Calculated properties

We ran PBE+D3(BJ) on Tl₂Ga₂SSe₃ [P3m1, #156] (external pressure of 1.5 GPa) and found that its change in volume is -4.373 %.
When Ti₃Co₃Ge₂Si [P6̄, #174] (external pressure of 8 GPa) is calculated with DFT (PBEsol), the change in volume is -3.796 %.
When Ti₂CN [R3̄m, #166] (external pressure of 10 GPa) is calculated with DFT (PBEsol), the change in volume is -3.230 %.
When ZrTa6C7 [R-3m] (at 16 GPa) is calculated with DFT (PBEsol), the change in volume is -4.361 %.
We ran DFT (PBE) on Tl2LiInCl6 [P-3m1] (at 6 GPa) and found that its change in volume is -22.20 %.
We ran DFT (PBE) on stannite-type Cu₂ZnGeSe₄ (external pressure of 2 GPa) and found that its change in volume is -3.090 %.
We ran DFT (r2SCAN) on Ga₇Te₁₀ [R32, #155] (external pressure of 8 GPa) and found that its change in volume is -17.99 %.
We ran PBE+D3(BJ) on CdSnMgO₃ [P4mm, #99] (external pressure of 6 GPa) and found that its change in volume is -7.844 %.
We ran DFT (PBE) on PbTiN₂ [R3̄m, #166] (external pressure of 4 GPa) and found that its change in volume is -2.415 %.
When Ga2AlBN4 [P3m1] (at 4 GPa) is calculated with DFT (PBEsol), the change in volume is -1.781 %.
We ran DFT (PBE) on Ba2LaRuO6 [R-3] (at 5 GPa) and found that its change in volume is -3.733 %.
We ran DFT (r2SCAN) on MoRuN₂ [P3m1, #156] (external pressure of 10 GPa) and found that its change in volume is -3.318 %.
When Cd4SnS3Te2 [I4mm] (at 1.5 GPa) is calculated with DFT (r2SCAN), the change in volume is -2.681 %.
We ran DFT (r2SCAN) on LaIr₃Si₂ [P6/mmm, #191] (external pressure of 7.5 GPa) and found that its change in volume is -3.247 %.
We ran DFT-LDA on gamma-TiH [P42/mmc] (at 7.5 GPa) and found that its change in volume is -4.708 %.
We ran DFT (r2SCAN) on Sc₂AlP₃ [P6̄m2, #187] (external pressure of 7.5 GPa) and found that its change in volume is -6.379 %.